Calculated properties

[HISS] H interstitial near the interfaces of HfO2 on SiO2 on Si(001), interface 1 (upper (001) face of Si, against SiO2), 0.7 Å deep in Si, 2 bonded Si neighbours when charged +1, 1 when charged -1 (remark: one site in one model; shallow levels aren't counted): stable charge with the Fermi level at the VBM of Si = 1 e, stable charge with the Fermi level at the CBM of Si = -1 e
[HISS] SiO2 on Si(110), Si dangling bond (backed by three Si, a centre of the Pb family) near the interface, 0.8 Å into the Si from interface 2 (remark: one site in one model; shallow levels aren't counted): stable charge with the Fermi level at the VBM of Si = 1 e, stable charge with the Fermi level at the CBM of Si = 0.00 e
[DFT-HSE06] Si2=N• dangling bond near the Si3N4/Si(001) interface, distance from interface 1 into the Si: 0.7 Å (remark: one site in one model; shallow levels aren't counted): stable charge with the Fermi level at the VBM of Si = 1 e, stable charge with the Fermi level at the CBM of Si = -1 e
[HISS] vacant Si site near the boundary between Si4O5N2 and a Si(001) substrate, d = 8.9 Å into Si from interface 2, 4 bonded Si neighbours (remark: one site in one model; shallow levels aren't counted; a nearby site is lower; a lower state of another sort isn't counted; the defect moves or rebonds away from this site; a broken-symmetry spin state): stable charge with the Fermi level at the VBM of Si = 2 e, stable charge with the Fermi level at the CBM of Si = -2 e
[TASK] O vacancy near the interfaces of Hf0.5Zr0.5O2 over SiO2 on Si(001), 0.9 Å into the amorphous Hf0.5Zr0.5O2 from interface 3, the second interface of SiO2 with Hf0.5Zr0.5O2, at a site bonded to 1 Si + 2 Zr (remark: one site in one model; shallow levels aren't counted; includes a wider rearrangement of the stack; a lower structure may be missing): stable charge with the Fermi level at the VBM of Si = 2 e, stable charge with the Fermi level at the CBM of Si = 0.00 e